1. gaseous AlF(NMe2)2: r²SCAN+rVV10 dimerization energy per dimer, negative if bound -2.74 eV